Simulation summary

Compound, Method, Remark, E_diss at 0 K [eV]
gas-phase dissociation Ti(SiH3)(OMe)3⁺ (rearranged) → Ti(SiH3)(OMe)2⁺ (rearranged) + OCH3, ωB97M-V//ωB97X-D3(BJ), not checked against measurements; a ground state's spin is unsure, 4.68
gas-phase dissociation GaMe2(OSiH3)⁺ → GaMe2⁺ + SiH3O, ωB97M-V//ωB97X-D3(BJ), not checked against measurements, 1.61
gas-phase dissociation SiMe(OMe)2⁻ → Si(OMe)2 + CH3⁻, ωB97M-V//ωB97X-D3(BJ), not checked against measurements, 2.74
gas-phase dissociation Hf(vinyl)Cl3⁻ → HfCl3⁻ + C2H3, ωB97M-V//ωB97X-D3(BJ), not checked against measurements, 3.34